DFT results

monoclinic Hf2 Mo1 O6 (space group #12); DFT (LDA) (remark: doubtful: it includes the strain energy of another functional's geometry); formation energy: -3.3 eV/atom
NbI3Br (space group C2/m); r2SCAN+rVV10; formation energy: -1.0 eV/atom
orthorhombic ordered ScSBr0.5I0.5 (space group #25); r2SCAN+D3(BJ); formation energy: -2.2 eV/atom
WMoAl2 (space group P4mm); DFT-PBEsol; formation energy: -0.2 eV/atom
orthorhombic Mg1 Sc5 Sn1 Zr1 (space group #38); DFT (r2SCAN); formation energy: -0.2 eV/atom
rhombohedral Ba1 Fe2 O8 P2 (space group #148); vdW-DF-cx (remark: doubtful: it includes the strain energy of another functional's geometry); formation energy: -2.3 eV/atom
YCo2Ir3 (space group Cmmm); DFT (LDA) (remark: doubtful: it includes the strain energy of another functional's geometry); formation energy: -0.2 eV/atom
monoclinic Ni1 Pd2 Si4 (space group #12); hybrid DFT (HSE06) (remark: doubtful: it includes the strain energy of another functional's geometry); formation energy: -0.4 eV/atom
MgCd3ZnS3Se2 (space group Cm); DFT-PBEsol; formation energy: -0.8 eV/atom
monoclinic Ba1 I1 S1 (space group #12); r2SCAN+D4+SOC (remark: doubtful: it includes the strain energy of another functional's geometry); formation energy: -2.0 eV/atom
MgCd3S2Te2 (space group Cm); PET-MAD-S 1.6+D3(BJ) (machine-learned potential); formation energy: -0.9 eV/atom
cubic tin dioxide (space group #205); SevenNet-0 (machine-learned potential); formation energy: -1.6 eV/atom [experimental value: SnO2 (rutile, P42/mnm): formation enthalpy = -138.8 kcal/mol]
tetragonal Au1 Pt1 Ti1 (space group #107); rVV10 (remark: doubtful: it includes the strain energy of another functional's geometry); formation energy: -0.7 eV/atom
orthorhombic Ag2 Ga2 La3 Ni1 Sn1 (space group #38); hybrid DFT (HSE06); formation energy: -0.5 eV/atom
monoclinic Mn1 Pd4 Pt1 (space group #12); PET-OMat-S (machine-learned potential) (remark: not the ground state); formation energy: -0.2 eV/atom
triclinic As3 Sc4 Te3 Y2 (space group #2); hybrid DFT (HSE06); formation energy: -1.6 eV/atom
trigonal ordered Ga0.25Al0.75As0.25Sb0.75 (space group #156); DFT (LDA) (remark: doubtful: it includes the strain energy of another functional's geometry); formation energy: -0.2 eV/atom
AcOH (space group F-43m); SCAN (remark: doubtful: it includes the strain energy of another functional's geometry); formation energy: -2.4 eV/atom
rhombohedral Au1 Fe1 Pt2 (space group #166); DFT (r2SCAN); formation energy: -0.2 eV/atom
tetragonal C2 Mo2 Ta1 (space group #127); PET-MAD-S 1.6 (machine-learned potential); formation energy: 0.1 eV/atom
NbRhCoGa (space group I-4m2); DFT (r2SCAN); formation energy: -0.4 eV/atom
tetragonal Ca1 Nb2 O8 Zr1 (space group #119); DFT (r2SCAN); formation energy: -3.2 eV/atom
rhombohedral magnesium zirconate (space group #161); RPA@r2SCAN; formation energy: -3.4 eV/atom
TaWB (space group P4/mbm); BEEF-vdW (remark: doubtful: it includes the strain energy of another functional's geometry); formation energy: -0.4 eV/atom